First-principles data

Task: estimate the rev-vdW-DF2 result for TaNbS2Se2 (Cm).
Answer: DOS within ~0.2 eV of E_F 0.705 states/eV per atom

Task: estimate the GGA-PBE result for the (100) surface of Na2Au (I4/mcm) (11.1 Å film).
Answer: E_vac − E_F 2.45 eV

Q: What does PBE+D3(BJ) give for a 2D sheet of rhombohedral ScSbSeTe2 (R3m, rhombohedral) (2-layer stack) (remark: doubtful)?
A: The DOS within ~0.2 eV of E_F is 0.225 states/eV per atom.

Q: What does WC give for a (11-20)-oriented surface of trigonal ordered Mg0.5Hg0.5Se (P3m1, trigonal) (slab thickness = 8.5 Å)?
A: The surface energy σ is 0.32 J/m2.

Q: What does GGA-PBEsol give for monoclinic HfTa3O8 (C2/m, monoclinic)?
A: The DOS within ~0.4 eV of E_F is 0.439 states/eV per atom.

Task: estimate the GGA-PBEsol result for Mg2SnSiN4 (Pc).
Answer: enthalpy of formation -0.84 eV atom⁻¹

Task: estimate the revTPSS result for a 2D sheet of In6Ga2Se6TeS (remark: doubtful).
Answer: VBM depth below vacuum 5.84 eV

Q: What does GGA-PBEsol give for Mg4Sn2SiGeN8 (P1)?
A: The average distance between Ge and its 4 nearest neighbours is 1.892 angstrom.

Q: What does LAK give for B substituting for C (site 1 of 3) in Nb2CN (Pm) (1 in 6) (remark: doubtful: it includes the strain energy of another functional's geometry)?
A: The ΔE_sub is 0.04 eV.

Task: estimate the GGA-PBEsol result for the (11-20) surface of MnFe3 (R-3m) (3.6 Å film) (remark: doubtful).
Answer: surface energy σ 3.55 J/m2

Q: What does LDA give for a (001) film of InCl (about 9 Å thick)?
A: The VBM depth below vacuum is 5.23 eV.

Task: estimate the GGA-PBEsol result for a (100)-oriented surface of orthorhombic RuAsN (Pmn2_1, orthorhombic) (slab thickness = 8.5 Å).
Answer: DOS within ~0.2 eV of E_F 0.438 states/eV per atom